formula, case, functional, remark, result
a-InGaZnO4 (cooling rate 270 K/ps), "O atom (of a hydroxyl; neighbours Ga at 1.89 Å (which has 5 O), In at 2.27 Å (6 O), Ga at 2.31 Å (5 O); H at 1.002 Å; 1.0 Å from the defect) at interstitial H (charge +1; as a hydroxyl; nearest metals Ga at 2.5 Å, Ga at 2.6 Å, Ga at 2.7 Å, In at 2.8 Å and Zn at 2.8 Å)", LAK ΔSCF on r²SCAN geometries, "a learned potential made the glass; without the cell's charged background, about 0.2 eV higher per unit of positive charge", O 1s core-level binding energy shift relative to the O average in the defect-free film 1.38 eV
low quartz (SiO2), "substitutional B impurity at the Si site complexed with the F interstitial, charge -1, spin 1/2, about C1 symmetry, nucleus: O with 2 Si at 1.68 to 1.85 Å, 2.01 Å from the atom with the most spin", PBEsol on HSE06 geometries, -, ¹⁷O Fermi contact term -8.65 MHz; ¹⁷O dipolar hyperfine coupling T (A∥ = a_iso + 2T) -79.9 MHz; integrated spin magnetization in the atom's Voronoi volume 0.488 electrons
Si, "single vacancy, charge -1, spin 1/2, about C2v symmetry, nucleus: Si with 3 Si at 2.35 to 2.40 Å, with the most spin, mean of 2 alike", HSE06, not the lowest state that a search found; the ground state is unsure; the isotropic part lacks core polarization, isotropic hyperfine constant a(²⁹Si) -370 MHz; anisotropic ²⁹Si hyperfine constant b (A∥ = a + 2b) -25.1 MHz
amorphous HfO2 with 6.7 OH per nm², "reaction [C4H10O3P]H* + Hf(OtBu)4 → [C4H10O3P]Hf(OtBu)3* + tBuOH (Hf(OtBu)4 = tetrakis(tert-butoxo)hafnium) at a full inhibitor layer of butylphosphonic acid (bound by BuPO3H2 + OH* → PC4H10O3* + H2O; 3.3 per nm²), 1.19 nm² cell, gas at 10 Pa", transition-state theory on ωB97M-V//r²SCAN+rVV10, not checked against measurements; crowded by its periodic images; one patch of a glass that a learned potential made; with estimated vibrations, Arrhenius activation energy referenced to the adsorbed state at 250 °C 1.21 eV; log10 of the rate constant from the adsorbed state in s⁻¹ at 250 °C -1.3